Calculated properties

formula & space group & system & theory & transient electron drift velocity averaged over the initial 50 nm at 20 kV/cm [10⁷ cm/s] & electron mobility parallel to the electric field (Monte Carlo) [cm² V⁻¹ s⁻¹] \\
\hline
tetragonal HgIn₂Se₄ & I4̄2m & bands: hse06, direction: fastest, kelvin: 300, field: 20, length: 50 & ensemble Monte Carlo (on r2SCAN's valleys corrected by HSE06) & 1.02 & 740 \\